First-principles data

polar orthorhombic (Pca21) ZrO2 with Si on 6.25% of the cation sites, (111) film at -2% biaxial strain, one quasi-random Zr30Si2O64 cell, lowest unconstrained path found for polarization reversal in 32 formula units / HSE06 on r2SCAN+rVV10 geometries (remark: the polar phase is strongly distorted) / calculated band gap (at the transition state): 5.32 eV
zirconium-doped wurtzite AlN (6.25% of the cation sites) with 2.08% compensating cation vacancies, σ = 0, single SQS configuration, Al44Zr3N48 / HSE06 on r2SCAN+rVV10 geometries (remark: this method missed its lab check) / calculated band gap (counting any defect levels): 3.71 eV
wurtzite GaN with 4.17% Mg and 4.17% Hf on the cation sublattice, 0 GPa, one Ga44Mg2Hf2N48 quasirandom supercell, spatially uniform +P to −P switching through P6_3/mmc / HSE06 on r2SCAN+rVV10 geometries / calculated band gap (at the transition state): 2.68 eV
HfO2 in the polar orthorhombic Pca2_1 phase, film orientation (011), biaxial strain -3%, switching mode uniform, path with polar and spacer layers exchanged / HSE06 on r2SCAN+rVV10 geometries / calculated band gap (at the transition state): 6.32 eV
Ga-doped wurtzite Al0.83Sc0.17N with Ga on 16.7% of cation sites, σ = 0, single SQS configuration, Al32Sc8Ga8N48 / DFT-r2SCAN (remark: the same calculation in HSE06 missed its lab check) / calculated band gap (counting any defect levels): 4.15 eV
Gd-doped rocksalt Al0.75Sc0.25N with 4.17% of the cation sites substituted, σ = 0, single SQS configuration, Al34Sc12Gd2N48 / DFT-r2SCAN (remark: the same calculation in HSE06 missed its lab check; 4f levels left out) / calculated band gap (counting any defect levels): 1.66 eV
Al,F-codoped polar orthorhombic ZrO2 (Pca2₁) with Al on 3.12% of cation sites and F on 1.56% of anion sites, fully relaxed, one Zr31AlO63F SQS, lowest unconstrained polarization switching pathway found for 32 f.u. / HSE06 on r2SCAN+rVV10 geometries / calculated band gap (at the transition state): 5.73 eV
wurtzite Zn0.67Mg0.33O with S on 4.17% of the anion sites, stress-free, one quasi-random Zn32Mg16O46S2 cell / DFT-HSE06 (remark: this method missed its lab check) / calculated band gap (counting any defect levels): 3.06 eV
ZB Al0.75Sc0.25N containing 12.5% lanthanum (cation basis), σ = 0, single SQS configuration, Al30Sc12La6N48 / DFT-r2SCAN (remark: the same calculation in HSE06 missed its lab check) / calculated band gap (counting any defect levels): 2.58 eV
5-layer stack of WSe2 in AbA BcB CaC AbA CaC stacking, anion positions in capital letters, lowest atomic plane first / r2SCAN+rVV10 (remark: not checked against measurements) / calculated band gap: 1.23 eV
zinc blende Al0.67Sc0.33N with La on 16.7% of the cation sites, stress-free, one quasi-random Al24Sc16La8N48 cell / r2SCAN+rVV10 (remark: the same calculation in HSE06 missed its lab check) / calculated band gap (counting any defect levels): 2.51 eV
wurtzite Al0.75Sc0.25N with La on 16.7% of the cation sites, (0001) film at -1% biaxial strain, one quasi-random Al28Sc12La8N48 cell, uniform polarization reversal through the layered hexagonal structure / HSE06 on r2SCAN+rVV10 geometries / calculated band gap (at the transition state): 2.80 eV
planar-constrained hexagonal h-GaN with 16.7% of the cations replaced by La, εxx = εyy = +3% referred to the wurtzite phase's (0001) plane, one SQS realization, Ga40La8N48 / HSE06 on r2SCAN+rVV10 geometries (remark: this method missed its lab check) / calculated band gap (counting any defect levels): 2.30 eV
monoclinic (P21/c) HfO2 with Ti on 12.5% of the cation sites, clamped to the polar phase's (111) plane at +2% biaxial strain, in its own lowest orientation, one quasi-random Hf28Ti4O64 cell / HSE06 on r2SCAN+rVV10 geometries (remark: not checked against measurements) / calculated band gap (counting any defect levels): 4.77 eV
a bilayer of GaSe-type Ga2SSe (Se-Ga-Ga-S from the bottom) on H-MoTe2 in AbA CaaC stacking, sites lettered from the bottom, anions in capitals, strained to a common lattice / rev-vdW-DF2 with spin-orbit coupling (remark: not checked against measurements) / calculated band gap: 0.83 eV
polar o-ZrO2 with 6.25% of the cations replaced by Ti, -2% biaxially strained (111) film, disorder represented by a single Zr30Ti2O64 SQS, concerted polarization flip, polar and spacer layers exchanging roles / HSE06 on r2SCAN+rVV10 geometries / calculated band gap (at the transition state): 4.69 eV
Pca21-phase ZrO2 with silicon on 3.12% of its cation sites and charge-uncompensated vacancies on 1.56% of its O sites, σ = 0, single SQS configuration, Zr31SiO63 / HSE06 on r2SCAN+rVV10 geometries (remark: not checked against measurements) / calculated band gap (counting any defect levels): 1.95 eV
Y-doped rocksalt Al0.67Sc0.33N with 2.08% of the cation sites substituted, σ = 0, single SQS configuration, Al31Sc16YN48 / HSE06 on r2SCAN+rVV10 geometries (remark: this method missed its lab check) / calculated band gap (counting any defect levels): 2.31 eV
polar orthorhombic (Pca21) Hf0.5Zr0.5O2 with La on 6.25% of the cation sites and compensating vacancies on 1.56% of the O sites, (111) film at 0% biaxial strain, one quasi-random Hf15Zr15La2O63 cell, uniform polarization reversal through the tetragonal structure / HSE06 on r2SCAN+rVV10 geometries (remark: the tetragonal structure is distorted) / calculated band gap (at the transition state): 5.58 eV
planar-constrained hexagonal h-GaN with 33.3% of the cations replaced by Sc, εxx = εyy = +3% referred to the wurtzite phase's (0001) plane, one SQS realization, Ga32Sc16N48 / r2SCAN+rVV10 (remark: the same calculation in HSE06 missed its lab check) / calculated band gap (counting any defect levels): 2.21 eV
wurtzite AlN with Hf on 6.25% of the cation sites and compensating vacancies on 2.08% of the cation sites, stress-free, one quasi-random Al44Hf3N48 cell / HSE06 on r2SCAN+rVV10 geometries (remark: this method missed its lab check) / calculated band gap (counting any defect levels): 3.91 eV
Sr-doped monoclinic Hf0.5Zr0.5O2 (P21/c) with Sr on 3.12% of cation sites and charge-compensating vacancies on 1.56% of O sites, in-plane cell vectors of the polar phase's (001) plane scaled by +3% biaxial strain, own orientation of lowest energy, one special quasi-random Zr16Hf15SrO63 cell / DFT (LDA) (remark: not checked against measurements) / calculated band gap (counting any defect levels): 3.73 eV
Be-doped, O-deficient tetragonal ZrO2 (P42/nmc) with Be on 3.12% of cation sites and compensating vacancies on 1.56% of O sites, in-plane cell vectors of the polar phase's (001) plane scaled by +2% biaxial strain, own orientation of lowest energy, one special quasi-random Zr31BeO63 cell / HSE06 on r2SCAN+rVV10 geometries (remark: not checked against measurements; the tetragonal cell is distorted, and is tetragonal only on average) / calculated band gap (counting any defect levels): 5.71 eV
planar-constrained hexagonal h-ZnO with 66.7% of the cations replaced by Mg, εxx = εyy = 0% referred to the wurtzite phase's (0001) plane, one SQS realization, Mg32Zn16O48 / HSE06 on r2SCAN+rVV10 geometries (remark: this method missed its lab check) / calculated band gap (counting any defect levels): 4.37 eV
tetragonal (P42/nmc) ZrO2 with Al on 12.5% of the cation sites and compensating vacancies on 3.12% of the O sites, with the dopants filling adjacent cation planes in turn, normal to the polar phase's a axis, Zr28Al4O62 cell at its equilibrium lattice parameters / DFT-r2SCAN (remark: not checked against measurements; the tetragonal cell is distorted, and is tetragonal only on average) / calculated band gap (counting any defect levels): 4.32 eV
Sc-doped wurtzite GaN with Sc on 8.33% of cation sites, (0001)-oriented film at 0% biaxial strain, single Ga44Sc4N48 special quasirandom structure / r2SCAN+rVV10 (remark: the same calculation in HSE06 missed its lab check) / calculated band gap (counting any defect levels): 2.56 eV
rutile TiO2 with 1 Ba for Ti and 1 O vacancy in 16 formula units, lowest arrangement found, stress-free, space group P1 / DD-PBE0 on r2SCAN+rVV10 geometries (remark: not checked against measurements; the rutile cell is partly reconstructed; the rutile cell can't hold a distortion that may lower it) / calculated band gap: 3.57 eV
HfO2 in the tetragonal P42/nmc structure with Sc replacing 6.25% of the cations and F replacing 3.12% of the anions, σ = 0, single SQS configuration, Hf30Sc2O62F2 / HSE06 on r2SCAN+rVV10 geometries (remark: not checked against measurements) / calculated band gap (counting any defect levels): 6.35 eV
sphalerite-type GaN with Zr occupying 18.8% of the cation sublattice and compensating vacancies occupying 6.25% of it, σ = 0, single SQS configuration, Ga36Zr9N48 / r2SCAN+rVV10 (remark: the same calculation in HSE06 missed its lab check) / calculated band gap (counting any defect levels): 1.78 eV
planar-constrained hexagonal h-GaN with 50% of the cations replaced by Sc, σ = 0, single SQS configuration, Ga24Sc24N48 / DFT-r2SCAN (remark: the same calculation in HSE06 missed its lab check) / calculated band gap (counting any defect levels): 1.77 eV
α-In2Se3 homobilayer in the AbBcA BaCcB configuration with both tetrahedrally coordinated sides at the outer surfaces, with +4% biaxial strain applied, stacking notation starts at the bottom, capitals mark anions / optB86b-vdW (remark: not checked against measurements; rough, as the gap is nearly or fully closed) / calculated band gap: 0.11 eV
wurtzite GaN with Be on 12.5% of the cation sites and Ti on 12.5% of the cation sites, stress-free, one quasi-random Ga36Be6Ti6N48 cell / DFT-HSE06 (remark: this method missed its lab check) / calculated band gap (counting any defect levels): 2.83 eV